D022 Al3Nb, (001) top surface, current along [100], single crystal with fully diffuse surfaces, D022 structure / r2SCAN + a Boltzmann size-effect model (remark: not checked against measurements; its bulk resistivity comes from a calculation that missed its lab check) / square-wire resistivity at 295 K (5 nm wide): 175 μΩ cm / square-wire resistivity at 295 K (10 nm wide): 103 μΩ cm / square-wire resistivity at 295 K (20 nm wide): 65.5 μΩ cm
TiSi2 in #63, randomly distributed Ti_Si substitutional defects, 12.1 per 100 lattice sites, or 18% of the Si sites / GGA-PBEsol (remark: a cell changed shape, which a film might not allow) / density of states at the Fermi level: 0.56 states/(eV atom)
clean TiN(100), MoO2Cl2 adsorbed on a full inhibitor layer of thiophene (bound by thiophene → C4H3S* + ½ H2; 3.9 per nm²), less one molecule per cell,, 1.78 nm² cell / optB88-vdW//r2SCAN+rVV10 (remark: not checked against measurements; its electronic state is in doubt) / molecular adsorption energy (negative if bound): -3.93 eV
the gas-phase dissociation MoO2Cl2(OH2)⁻ (in loosely held pieces) → MoO2Cl(OH2) + Cl⁻ / ωB97M-V//ωB97X-D3(BJ) (remark: not checked against measurements) / dissociation energy at 0 K: 2.66 eV